| Crystal | System | Method | Remark | Result |
|---|---|---|---|---|
| amorphous indium gallium oxide with an atomic In:Ga ratio of 2:1 | O atom (bonded to 2 In and 1 Ga at 1.85 to 2.12 Å), quenched sample no. 8, free of defects | LAK on r2SCAN geometries | such values missed their lab check; a learned potential made the glass | C_Q(¹⁷O) 5.47 MHz |
| amorphous In-Ga-Zn oxide (In:Ga:Zn = 5:1:3) | O atom (bonded to 1 In, 1 Ga and 2 Zn; 3.34 Å from the defect) at interstitial H (charge -1; as a hydroxyl; nearest metals Zn at 2.6 Å, Zn at 2.6 Å, In at 2.6 Å, In at 2.6 Å and Ga at 2.7 Å) | DFT-r2SCAN | such values missed their lab check; a learned potential made the glass; metals trap two of the electrons, and in HSE06 such forms are almost never as stable as charge +1; includes a lasting rearrangement of the glass | C_Q(¹⁷O) -2.63 MHz; electric-field-gradient (EFG) asymmetry η 0.43 |
| amorphous gallium zinc oxide with an atomic Ga:Zn ratio of 1:5 | O atom (bonded to 4 Zn; 3.32 Å from the defect) at an O vacancy holding one H (charge -1; as H on metal; the missing O was bonded to 5 Zn; nearest metals Zn at 2.0 Å, Zn at 2.0 Å, Zn at 2.2 Å, Zn at 2.4 Å and Zn at 2.5 Å) | LAK on r2SCAN geometries | such values missed their lab check; a learned potential made the glass; it may ionize in a larger cell; metals trap two of the electrons, and in HSE06 such forms are almost never as stable as charge +1 | C_Q(¹⁷O) 3.22 MHz |
| amorphous In-Ga oxide (In:Ga = 1:5) | O atom (bonded to 1 In and 2 Ga; 2.98 Å from the defect) at interstitial H (charge -1; as a hydroxyl; nearest metals Ga at 2.2 Å, Ga at 2.3 Å, In at 2.7 Å, Ga at 3.3 Å and Ga at 3.6 Å) | HSE06 on r2SCAN geometries | such values missed their lab check; a learned potential made the glass; the structure isn't a minimum in HSE06; it may ionize in a larger cell; metals trap two of the electrons, and in HSE06 such forms are almost never as stable as charge +1 | C_Q(¹⁷O) 5.33 MHz |
| amorphous indium gallium oxide with an atomic In:Ga ratio of 3:1 | O atom (bonded to 4 In; 3.53 Å from the defect) at an O vacancy (charge +2; the missing O was bonded to 2 In and 1 Ga; nearest metals Ga at 2.3 Å, In at 2.5 Å, In at 2.5 Å, Ga at 2.6 Å and In at 2.9 Å) | DFT-r2SCAN | such values missed their lab check; a learned potential made the glass | C_Q(¹⁷O) 3.09 MHz; electric-field-gradient (EFG) asymmetry η 0.61 |
| amorphous Ga-Zn oxide (Ga:Zn = 1:1) | O atom (neighbours Ga at 1.82 Å (which has 4 O), Ga at 1.84 Å (4 O), Zn at 2.01 Å (4 O); 2.84 Å from the defect) at an O vacancy holding one H (charge +1; as H on metal; the missing O was bonded to 2 Ga and 1 Zn; nearest metals Ga at 1.8 Å, Zn at 2.0 Å, Ga at 2.8 Å, Ga at 3.5 Å and Ga at 3.6 Å) | HSE06 on r2SCAN geometries | such values missed their lab check; a learned potential made the glass; the sign means little, as η is near 1 | C_Q(¹⁷O) -3.93 MHz; electric-field-gradient (EFG) asymmetry η 0.97 |
| amorphous InGaZnO_x (In/Ga/Zn molar ratio 2/1/3) | O atom (bonded to 2 Ga and 2 Zn; 2.57 Å from the defect) at an O vacancy (charge +2; the missing O was bonded to 1 In, 1 Ga and 2 Zn; nearest metals Zn at 2.1 Å, Zn at 2.3 Å, In at 2.4 Å, Ga at 2.4 Å and Zn at 3.3 Å) | HSE06 on r2SCAN geometries | such values missed their lab check; a learned potential made the glass | C_Q(¹⁷O) -3.44 MHz |
| amorphous InGaZnO_x (In/Ga/Zn molar ratio 1/3/6) | O atom (bonded to 2 Ga and 2 Zn at 1.89 to 2.50 Å), quenched sample no. 6, free of defects | LAK on r2SCAN geometries | such values missed their lab check; a learned potential made the glass | C_Q(¹⁷O) -2.54 MHz |
| amorphous In-Ga oxide (In:Ga = 1:2) | O atom (bonded to 1 In and 2 Ga; 2.67 Å from the defect) at an O vacancy (charge 0; the missing O was bonded to 3 Ga; nearest metals Ga at 1.4 Å, Ga at 1.6 Å, Ga at 2.3 Å, In at 3.2 Å and In at 3.7 Å) | HSE06 on r2SCAN geometries | such values missed their lab check; a learned potential made the glass; includes a lasting rearrangement of the glass | C_Q(¹⁷O) 5.46 MHz |
| amorphous gallium zinc oxide with an atomic Ga:Zn ratio of 2:1 | O atom (bonded to 2 Ga and 1 Zn; 2.73 Å from the defect) at an O vacancy holding one H (charge -1; as H on metal; the missing O was bonded to 2 Ga and 1 Zn; nearest metals Ga at 1.8 Å, Ga at 1.9 Å, Ga at 3.1 Å, Ga at 3.1 Å and Zn at 3.3 Å) | DFT-r2SCAN | such values missed their lab check; a learned potential made the glass; metals trap two of the electrons | C_Q(¹⁷O) 4.48 MHz; electric-field-gradient (EFG) asymmetry η 0.20 |
| amorphous InGaZnO4 of low density (5.24 g/cm³) | O atom (bonded to 3 In; 3.97 Å from the defect) at an O vacancy with one H 2.5 Å away (charge -1; as H on metal; the missing O was bonded to 1 In and 2 Zn; the metals nearest to the vacant site are Zn at 1.2 Å, In at 1.9 Å, Zn at 2.8 Å, Ga at 3.1 Å and Ga at 3.4 Å) | HSE06 on r2SCAN geometries | such values missed their lab check; a learned potential made the glass; metals trap two of the electrons, and in HSE06 such forms are almost never as stable as charge +1 | C_Q(¹⁷O) 4.56 MHz |
| non-crystalline Ga$_{2}$O$_{3}$ | O atom (of a hydroxyl; neighbours Ga at 1.88 Å (which has 4 O), Ga at 1.92 Å (4 O); H at 0.976 Å; 0.98 Å from the defect) at an O vacancy holding two H (charge +2; as one H on metal and a hydroxyl; the missing O was bonded to 3 Ga; nearest metals Ga at 1.8 Å, Ga at 1.9 Å, Ga at 2.3 Å, Ga at 3.0 Å and Ga at 3.7 Å) | LAK on r2SCAN geometries | such values missed their lab check; a learned potential made the glass; the sign means little, as η is near 1 | C_Q(¹⁷O) 7.69 MHz; electric-field-gradient (EFG) asymmetry η 0.92 |
| amorphous indium zinc oxide with an atomic In:Zn ratio of 5:1 | O atom (bonded to 3 In; 2.11 Å from the defect) at interstitial H (charge +1; as a hydroxyl; nearest metals In at 2.5 Å, In at 2.6 Å, In at 2.7 Å, In at 2.8 Å and In at 3.2 Å) | DFT-r2SCAN | such values missed their lab check; a learned potential made the glass; the sign means little, as η is near 1 | C_Q(¹⁷O) 2.64 MHz; electric-field-gradient (EFG) asymmetry η 0.91 |
| amorphous In-Ga-Zn oxide (In:Ga:Zn = 2:3:1) | O atom (bonded to 1 Ga and 2 Zn; 2.90 Å from the defect) at interstitial H (charge -1; as a hydroxyl; nearest metals Ga at 2.3 Å, In at 2.8 Å, In at 2.8 Å, In at 2.9 Å and Ga at 2.9 Å) | HSE06 on r2SCAN geometries | such values missed their lab check; a learned potential made the glass; metals trap two of the electrons, and in HSE06 such forms are almost never as stable as charge +1; includes a lasting rearrangement of the glass | C_Q(¹⁷O) 4.69 MHz |
| amorphous indium zinc oxide with an atomic In:Zn ratio of 1:2 | O atom (bonded to 1 In and 2 Zn; 3.42 Å from the defect) at an O vacancy holding two H (charge 0; as two H on metals; the missing O was bonded to 2 In and 2 Zn; nearest metals In at 2.1 Å, Zn at 2.2 Å, Zn at 2.4 Å, In at 2.8 Å and Zn at 3.0 Å) | DFT-r2SCAN | such values missed their lab check; a learned potential made the glass; includes a lasting rearrangement of the glass | C_Q(¹⁷O) 4.79 MHz; electric-field-gradient (EFG) asymmetry η 0.17 |
| amorphous gallium zinc oxide with an atomic Ga:Zn ratio of 1:2 | O atom (bonded to 2 Ga and 1 Zn; 3.57 Å from the defect) at interstitial H (charge +1; as a hydroxyl; nearest metals Zn at 2.4 Å, Zn at 2.5 Å, Ga at 2.6 Å, Zn at 2.7 Å and Ga at 3.4 Å) | DFT-r2SCAN | such values missed their lab check; a learned potential made the glass; includes a lasting rearrangement of the glass | C_Q(¹⁷O) 4.96 MHz; electric-field-gradient (EFG) asymmetry η 0.21 |